Calculated properties

Q: What does r2SCAN+rVV10//rev-vdW-DF2 give for an adlayer of tmeda on Ni(111) (1.32 nm² cell, tmeda: tetramethylethylenediamine) (remark: not checked against measurements)?
A: The mean adsorption energy per adsorbate (negative if bound) (0.8 per nm²) is -2.05 eV, the mean adsorption energy per adsorbate (negative if bound) (1.5 per nm²) is -1.75 eV, the mean adsorption energy per adsorbate (negative if bound) (2.3 per nm²) is -1.40 eV and the mean adsorption energy per adsorbate (negative if bound) (3.0 per nm²) is -1.20 eV.

Q: What does LAK on r2SCAN geometries give for an O atom (bonded to 2 Ga and 2 Zn at 1.89 to 2.05 Å) in amorphous indium gallium zinc oxide with an atomic ratio of In:Ga:Zn = 2:1:1 (melt-quench model no. 4, without defects) (remark: such values missed their lab check; a learned potential made the glass; the sign means little, as η is near 1)?
A: The quadrupole coupling C_Q of ¹⁷O is -2.68 MHz.

Q: What does rev-vdW-DF2 on r2SCAN+rVV10 geometries give for the reaction Si-CH3 + H2 → Si-H + CH4 of one molecule with one Si-CH3 bond in porous organosilicate glass (SiCOH) with two methyl groups to three Si (modelled as Si27C18O45H54) (at one 1.83 Å bond picked as typical, with the attacked Si bonded to 3 O and 1 C, and the leaving C to 3 H and 1 Si at angles of 110°, 110° and 112° to the bond) (remark: the same calculation in r2SCAN+rVV10 missed its lab check on reaction energies; the glass is a bond-switching model)?
A: The reaction energy (from the free gas and the empty glass, with the by-product removed to the gas, negative if favourable) is -0.03 eV.

Q: What does LAK on r2SCAN geometries give for an H atom (of a hydroxyl; nearest O at 1.005 and 1.70 Å; its O has Ga at 1.94 Å (which has 4 O), Zn at 2.00 Å (4 O), In at 2.34 Å (5 O)) at an O vacancy holding two H (charge +2; as one H on metal and a hydroxyl; the missing O was bonded to 2 In and 1 Zn; nearest metals In at 2.1 Å, In at 2.1 Å, Zn at 2.6 Å, Zn at 3.6 Å and Zn at 3.6 Å) in underdense amorphous InGaZnO<sub>4</sub> of density 5.53 g/cm³ (remark: such values missed their lab check, which had only other elements; a learned potential made the glass)?
A: The quadrupole coupling C_Q of ²H is 0.180 MHz and the field-gradient asymmetry η is 0.02.

Task: estimate the RPBE//rev-vdW-DF2 result for BHI2 adsorbed on the Mo(321) surface (remark: the same calculation in rev-vdW-DF2 missed its lab check; some starts fell apart, so it may be short-lived).
Answer: adsorption energy (negative if bound) -0.53 eV and formation energy (against HI(g), BH3(g) and H2(g)) -1.68 eV

Q: What does optB88-vdW//rev-vdW-DF2 give for the surface reaction CH<sub>3</sub>OH* + Cl* ⟶ CH<sub>3</sub>O* + HCl* on the Co(0001) slab (remark: not checked against measurements)?
A: The reaction energy (each species adsorbed separately) is 0.99 eV.

Task: estimate the r2SCAN+rVV10 result for polar orthorhombic (Pca21) ZrO2 with Sn on 3.12% of the cation sites and uncompensated vacancies on 1.56% of the O sites (stress-free, one quasi-random Zr31SnO63 cell).
Answer: mean Bader charge of Sn 1.47 e, mean Bader charge of Zr 2.69 e and mean Bader charge of O -1.35 e

Q: What does r2SCAN with half a core hole give for an O atom (neighbours Zn at 1.87 Å (which has 3 O), Ga at 1.88 Å (5 O), Zn at 2.09 Å (4 O), In at 2.36 Å (6 O); 2.41 Å from the defect) at an O vacancy (charge +2; the missing O was bonded to 1 Ga and 3 Zn; nearest metals Zn at 2.2 Å, Zn at 2.4 Å, Ga at 2.7 Å, Zn at 2.9 Å and In at 3.5 Å) in amorphous indium gallium zinc oxide with an atomic ratio of In:Ga:Zn = 1:2:1 (remark: such values missed their lab check; a learned potential made the glass)?
A: The shift of the onset of the O K-edge absorption (relative to the same atom without the defect) is 0.20 eV and the shift of the centroid of the O K-edge absorption (relative to the same atom without the defect) is -0.28 eV.

Q: What does PBEsol ΔSCF on r2SCAN+rVV10 geometries give for a surface N atom (bonded to 2 H and Al, and to Al of the adsorbate; donating 2 H bonds to N; level with the adsorbate-free surface's top heavy atom) beside the adsorbed product of the step N-H* + AlCl3 → N-AlCl2* + HCl on (NH<sub>2</sub> + H)/AlN(10-10) (one Al-NH<sub>2</sub> bond per top Al, one N-H bond per top N) (at a coverage of 1.08/nm²) (remark: its lab check passed, but had no case like this; the product may have lower forms)?
A: The core-level N 1s binding energy (from the vacuum level of the adsorbate-free surface, calibrated to one measured line) is 402.79 eV and the core-level N 1s binding-energy shift (relative to the substrate's own line) is 1.85 eV.

Q: What does CCSD(T)//ωB97X-D3(BJ) give for the gas-phase oxidative addition IrCp + SiH2Cl2 → IrH(SiHCl2)Cp (remark: the same calculation in ωB97M-V missed its lab check on transition metals' reaction enthalpies; strong spin-orbit coupling is left out)?
A: The reaction enthalpy at 298 K is -371.6 kJ/mol.

Q: What does rev-vdW-DF2 give for SiHOCH(CH<sub>2</sub>N(CH<sub>3</sub>)<sub>2</sub>)(CH<sub>3</sub>)* + H* formation from SiH<sub>2</sub>OCH(CH<sub>2</sub>N(CH<sub>3</sub>)<sub>2</sub>)(CH<sub>3</sub>)* on a (111)-oriented Cu surface (remark: this method missed its lab check)?
A: The activation barrier from the adsorbed reactant is 0.17 eV.

Task: estimate the ωB97M-V/C-PCM//B3LYP-D4 result for Si-O bond breaking by HF<sub>2</sub>⁻(aq) in SiO<sub>2</sub> modeled as a Si(OSiH<sub>3</sub>)<sub>2</sub>(OH)-OH cluster (3 added explicit waters, c(etchant) = 1 mol/L, along the associative path) (remark: this method missed its lab check; the change with temperature is unreliable).
Answer: log10 of the Eyring rate per bond in s⁻¹ (80 °C, 1 mol/L of etchant) 3.3

Task: estimate the one-shot HSE06 on r2SCAN+rVV10 orbitals and geometries result for a (210)-cut slab of B1-MgO (Fm-3m) with 16 cationic layers and vacuum on both sides (2 by 1 cell, each surface having taken up 2 HF for every 39 Å²) (remark: not checked against measurements; sensitive to the arrangement of H; the k-mesh can miss a band edge).
Answer: ionisation energy (mean of both faces) 7.19 eV, electron affinity (mean of both faces) 1.38 eV and calculated band gap (counting any surface states) 5.8 eV

Task: estimate the scalar-relativistic r2SCAN result for an isolated Al⁰–Ar⁰ atom pair (lowest electronic state found, unrestricted calculation).
Answer: expectation value of S² (0.9 Å apart) 0.83, expectation value of S² (1 Å apart) 0.79, expectation value of S² (1.1 Å apart) 0.78, expectation value of S² (1.2 Å apart) 0.77, expectation value of S² (1.3 Å apart) 0.77 and expectation value of S² (1.4 Å apart) 0.77

Q: What does ωB97M-V//r2SCAN+rVV10 give for dicarbonyl(cyclopentadienyl)(ethyl)ruthenium adsorbed on amorphous Ta<sub>2</sub>O<sub>5</sub> with 4.7 OH/nm² (slab cell with a surface area of 1.27 nm²) (remark: not checked against measurements; one patch of a glass that a learned potential made; the slab has a lower form)?
A: The molecular adsorption energy (negative if bound) is -1.20 eV.

Q: What does DFT-r2SCAN give for Nd-doped wurtzite AlN with Nd on 4.17% of cation sites (0 GPa, Al<sub>46</sub>Nd<sub>2</sub>N<sub>48</sub> quasirandom supercell, single configuration)?
A: The static permittivity perpendicular to c (at fixed strain) is 8.38 and the static permittivity along c (at fixed strain) is 9.91.